Calculated properties

Calculations on the transition state of the gas-phase protolysis Hf(CH3O)I3 + CH3OH → Hf(CH3O)2I2 + HI (singlet path) with ωB97X-D3(BJ) yield an interatomic distance R(Hf-I) of the cleaving bond of 3.20 Å, a MBO of the breaking Hf–I bond of 0.29, an interatomic distance R(H-O) of the cleaving bond of 1.55 Å, a MBO of the breaking H–O bond of 0.14, a d(Hf–O) of the forming bond of 1.99 Å and a Mayer bond index for the forming Hf-O bond of 0.85.